VTaSi in P4/nmm, no. 129
functional: PBEsol
lowest optical phonon at the zone centre (negative if imaginary): 106.7 cm⁻¹

InLa4Te3 in I4/mmm, no. 139
functional: PBEsol
lowest optical phonon at the zone centre (negative if imaginary): 52.24 cm⁻¹

BaMg2AgGa in I4mm
functional: PBEsol
lowest optical phonon at the zone centre (negative if imaginary): 82.68 cm⁻¹

Pt2HfS3Se3 in Cm, no. 8
functional: MACE-MPA-0+D3(BJ) (machine-learned potential)
lowest optical phonon at the zone centre (negative if imaginary): 37.15 cm⁻¹

Cs5H4Br in C2/m, no. 12
functional: PBEsol
lowest optical phonon at the zone centre (negative if imaginary): 26.82 cm⁻¹

Ru2SrGeAs in I4mm, no. 107
functional: PBEsol
lowest optical phonon at the zone centre (negative if imaginary): 121.0 cm⁻¹

ordered BaSn0.5Ge0.5 in Amm2, no. 38
functional: MACE-MPA-0 (machine-learned potential)
lowest optical phonon at the zone centre (negative if imaginary): 55.32 cm⁻¹

SnAgScS3 in Cmcm, no. 63
functional: MACE-MPA-0 (machine-learned potential)
lowest optical phonon at the zone centre (negative if imaginary): -32.05 cm⁻¹

TiZr2Si2 in P4/mbm, no. 127
functional: PBEsol
lowest optical phonon at the zone centre (negative if imaginary): 126.5 cm⁻¹

K2PdS2 in Cmc21
functional: PET-MAD-S 1.6 (machine-learned potential)
lowest optical phonon at the zone centre (negative if imaginary): 25.09 cm⁻¹

Rh2AsSb in P21/c
functional: PET-OMat-S (machine-learned potential)
lowest optical phonon at the zone centre (negative if imaginary): 60.82 cm⁻¹

MnCuCs2Cl6 in I4/mmm, no. 139
functional: SevenNet-0 (machine-learned potential)
lowest optical phonon at the zone centre (negative if imaginary): 37.01 cm⁻¹

BaSrSbI in R3m
functional: SevenNet-0 (machine-learned potential)
lowest optical phonon at the zone centre (negative if imaginary): 52.34 cm⁻¹

Rh2HfLa in P4/mmm, no. 123
functional: PET-MAD-S 1.6 (machine-learned potential)
lowest optical phonon at the zone centre (negative if imaginary): 55.88 cm⁻¹

Ti4CSb2 in I4/mmm, no. 139
functional: PBEsol
lowest optical phonon at the zone centre (negative if imaginary): 74.36 cm⁻¹

Al3GaAs2Sb2 in P3m1, no. 156
functional: PET-OMAD-S (machine-learned potential)
lowest optical phonon at the zone centre (negative if imaginary): 40.65 cm⁻¹

CaSr6Ba2 in C2/m, no. 12
functional: PBEsol
lowest optical phonon at the zone centre (negative if imaginary): 36.61 cm⁻¹

Rh5Cr in Cmmm, no. 65
functional: PBEsol
lowest optical phonon at the zone centre (negative if imaginary): 148.8 cm⁻¹

ScVB4 in P6/mmm
functional: PBEsol
lowest optical phonon at the zone centre (negative if imaginary): 279.0 cm⁻¹

Zn2Pt3Ti2 in R-3m, no. 166
functional: PBEsol
lowest optical phonon at the zone centre (negative if imaginary): 61.47 cm⁻¹

HgCa2I4 in R-3m, no. 166
functional: LDA
lowest optical phonon at the zone centre (negative if imaginary): 19.54 cm⁻¹

TaSi2C3 in Cmc2_1, no. 36
functional: PET-OMat-S (machine-learned potential)
lowest optical phonon at the zone centre (negative if imaginary): 111.3 cm⁻¹

WYN2 in Pnma, no. 62
functional: MACE-MPA-0 (machine-learned potential)
lowest optical phonon at the zone centre (negative if imaginary): 75.66 cm⁻¹

Ti2WSi2 in P4/mbm
functional: PBEsol
lowest optical phonon at the zone centre (negative if imaginary): 92.05 cm⁻¹